Q: What does DFT-HSE06 give for a Ga vacancy defect in gallium nitride GaN (charge -1, spin 1, about Cs symmetry, nucleus: Ga with 4 N at 1.86 to 1.98 Å, 3.85 Å from the atom with the most spin, mean of 2 alike)?
A: The quadrupole coupling eQVzz/h of ⁶⁹Ga is -27.9 MHz, the field-gradient asymmetry η is 0.05, the net spin on the atom (in its Voronoi cell) is 0.000 electrons and the net d spin on the atom (in its PAW sphere) is 0.001 electrons.